Computed values

Compound; Symmetry; System; Method; Remark; Result
Si(100)-(2×1) with the dangling bond of each dimer atom saturated by H; -; "band of the rock of CH3 bonded to C (mixed with the rock of CH2 bonded to two C; rock of CH2 bonded to C and Si; the lower in wavenumber of 2 such; one mode per cell) at the reacting site after the step Si-H* + Si(nPr)(OMe)3 → Si-Si(nPr)(OMe)2* + MeOH, 1.2 nm² supercell"; rev-vdW-DF2; the product may have lower forms; harmonic frequency 773 cm⁻¹
α-quartz SiO2; P3221; C on O's site next to C on O's site, charge -1, C1 symmetry, local vibrational mode: the 2nd highest of 2, shared by the defect's C and C, in a phonon gap; HSE06 at r²SCAN's lattice; its lab check passed, but had no case like this; harmonic vibrational frequency 957 cm⁻¹